First-principles data

At the r2SCAN+rVV10 level, the band of the Si-O stretch of OH bonded to Si (mixed with the bend of OH bonded to Si; motion of the slab's own bonds; one mode per cell) at the reacting site after the step O-H* + SiH2I2 → O-SiH2I* + HI on amorphous SiO2 surface with 4.1 OH groups per nm² (1.5 nm² surface cell) (remark: not checked against measurements; one small patch, and a learned potential made the glass; the product may have lower forms) shows an out-of-plane IR intensity per cell of 58 km/mol.